According to HSE06, a neutral O self-interstitial in O₄Sc₂Y [Cmcm, #63] (42-atom simulation cell) has a density of states N(E) averaged over approximately E_F ± 0.4 eV of 0.095 states/eV per atom.
At the HSE06 level, Rh on the Ge site in A15 niobium-germanium (25% Rh doping) shows a density of states N(E) averaged over approximately E_F ± 0.4 eV of 0.747 states/eV per atom.